Calculations on P substituting for Sc at the coincidence interface of Al3Sc(111) with Ti(0001) (one solute atom per 0.87 nm², matched at 1:4 surface cells, rotated by 0°, Ti strained by -1.6% and -1.6%) with r²SCAN (remark: not checked against measurements; an idealized interface, with no sites tried inside the Ti; the conductor would break within itself first) yield a ΔE_seg (substitutional in bulk Al3Sc → Ti fracture surface, negative means binding) of -2.45 eV.